Calculated properties

Crystal, Symmetry, Case, Functional, Remark, Result
interstitial H atom in the vicinity of the a-La2O3/a-SiO2 interface, -, "depth 4.0 Å in a-La2O3 from interface 1, q = +1: 1 La and 1 O neighbours, q = -1: 3 La neighbours, E_F = E_VBM(a-La2O3), referenced to gas-phase H2", r2SCAN meta-GGA, "one site in one model; the H stays a proton, with its electrons on the stack's own atoms; a charge may be bound only by the small cell; not checked against measurements", E_form(q = 0) 0.76 eV
Ge(C3H4O3)(OH)3⁻ (aq), -, "trigonal bipyramidal, singlet, ligand bound by 1 alcohol O and 1 carboxyl O; ligand, in any protonation state: L-lactate", ωB97M-V/SMD//B3LYP-D4 with no outer waters, -, Ge–O Wiberg bond order to the ligand's alcohol group 0.67; Wiberg bond order of the Ge–O(carboxyl) bond 0.40; smallest Wiberg bond order among the Ge–OH bonds 0.65; maximum germanium–hydroxide bond order (Wiberg) 0.72
amorphous HfO2 with 6.7 OH groups/nm², -, "Hf atom (in C7H12HfNO; bonded to N, O and 5 C, and to 2 O of the surface) of the adsorbed product of the step O-Hf(C5H5)(NMe2)2* + H2O → O-Hf(C5H5)(NMe2)(OH)* + HNMe2 (earlier: HfCp(NMe2)3 binds at O-H and loses NMe2 as HNMe2), surface coverage 0.84 nm⁻²", PBEsol ΔSCF on r2SCAN+rVV10 geometries, "its lab check passed, but had no case like this; one small patch, and a learned potential made the glass; the product may have lower forms; less sure for a transition metal in a compound", hafnium 4f7/2 core-electron binding energy shift (ΔCEBE) from the same level in the substrate -0.11 eV
trinickel silicide, Pm-3m, "Ca dissolved, rich limits from the elemental reference phases or the onset of spontaneous vacancy formation, neglecting secondary compound phases", r2SCAN meta-GGA, this method missed its lab check; this route is in doubt, "equilibrium activation energy Q for diffusion via Ni vacancies in the Ni-rich limit, measured from its lowest-energy site 3.90 eV; equilibrium activation energy Q for diffusion via Ni vacancies in the Si-rich limit, measured from its lowest-energy site 1.67 eV"
amorphous Al2O3 layer between (001)-oriented TiN electrodes, -, O atom (bonded to 3 Al at 1.77 to 1.88 Å; 2.4 Å from the defect's centre; 3.7 Å into the amorphous Al2O3 from the electrode's outer plane) at an O vacancy (2.2 Å into the amorphous Al2O3 from the electrode's outer plane) in a stack, LAK ΔSCF on r2SCAN geometries, "atoms' shifts narrowly missed their lab check; one small model of the interface; the stack has a lower, rebuilt form; the shift's zero is unsure by a few tenths of an eV", O 1s binding energy minus its average over sites 3 to 5.5 Å from the metal in amorphous Al2O3 without the defect -0.08 eV
unpassivated (0001) face of hexagonal La2O3, -, "ordered monolayer of the alcohol C4H10O (R-OH → RO* + H*, R = butyl, H* on a surface anion), grafting density 2.99 molecules/nm², 2 per simulation cell", rev-vdW-DF2, includes a rearrangement of the surface, number of gauche defects in the tails 0 per cell; average number of bonds to the surface 3 per molecule; average O(molecule)–La(surface) bond distance 2.61 Å
amorphous In-Ga oxide (In:Ga = 2:1), -, "O atom (bonded to 3 In and 1 Ga; 3.04 Å from the defect) at interstitial H (charge -1; as H on metal; nearest metals In at 1.8 Å, In at 2.0 Å, In at 3.0 Å, In at 3.4 Å and Ga at 3.5 Å)", HSE06 on r2SCAN geometries, "such values missed their lab check; a learned potential made the glass; usually not the lowest form at this charge; includes a lasting rearrangement of the glass; the sign means little, as η is near 1", ¹⁷O quadrupole coupling C_Q (eQV_zz/h) 1.64 MHz
splitting of surface-bound H2O into adsorbed OH and one hydrogen adatom on the silicon-terminated (112) face of tetragonal WSi2 precovered with 14.5 oxygen atoms per square nanometer, -, slab cell with a surface area of 1.24 nm², harmonic transition-state theory on optB88-vdW//rev-vdW-DF2, "the same calculation in rev-vdW-DF2 missed its lab check on clean surfaces' barriers; the layer has a lower arrangement that the search missed; the surface itself rearranges; the layer rearranges into a higher form than its reference, and a lower one may exist; may include a further rebuilding of the surface; any barrier to entering the layer is left out; only an estimate, as no saddle converged", "log10(reaction probability per collision from the gas) at 300 °C, site blocking by the layer ignored -5.1"
interstitial H near the interface of SiO2 on relaxed Si0.25Ge0.75(001), -, "8.6 Å deep in Si0.25Ge0.75 (interface 1), coordination 1 Ge + 1 Si in charge state +1, 1 Si in charge state -1", r2SCAN meta-GGA, one site in one model; one charge is only metastable; the same calculation in HSE06 missed its lab check, (0/-1) charge transition level above the VBM of Si0.25Ge0.75 -0.02 eV
gas-phase protonolysis TS for SiHCl3 + CH3C(O)OH → SiCl3OC(CH3)(O) + H2, -, along the singlet reaction coordinate, ωB97X-D3(BJ), -, incipient H–H bond length 1.02 Å; forming H···H Mayer bond order 0.40
In2O3 in the amorphous state, -, "O atom (bonded to 3 In; 3.27 Å from the defect) at interstitial H (charge -1; as a hydroxyl; nearest metals In at 2.6 Å, In at 2.7 Å, In at 2.8 Å, In at 3.5 Å and In at 3.6 Å)", r2SCAN meta-GGA, "such values missed their lab check; a learned potential made the glass; the structure isn't a minimum in HSE06; it may ionize in a larger cell; metals trap two of the electrons, and in HSE06 such forms are almost never as stable as charge +1; includes a lasting rearrangement of the glass", ¹⁷O quadrupole coupling C_Q (eQV_zz/h) 4.36 MHz; η (EFG) 0.19
baddeleyite (zirconia), -, "molybdenum incorporated on the zirconium sublattice (Mo_Zr), charge -1, spin 3/2, about C1 symmetry, nucleus: Mo with 6 O at 2.03 to 2.25 Å, part of the defect and with the most spin", r2SCAN on HSE06 geometries, not checked against measurements, eQV_zz/h for ⁹⁵Mo -1.24 MHz